DFT results

Within PBEsol ΔSCF on r2SCAN+rVV10 geometries, a C atom (bonded to 3 H and Si; C-Si 1.85 Å) of intact adsorbed SiMe2(NMe2)2 on am-Al2O3 with a surface F concentration of 7.2 at./nm² (areal coverage of 0.90 per square nanometer) (remark: its lab check passed, but had no case like this; one small patch, and a learned potential made the glass; the surface is metastable, as it has a lower form) is found to have an EB(C 1s) (adsorbate-free surface E_vac = 0, calibrated to one experimental line) of 291.18 eV.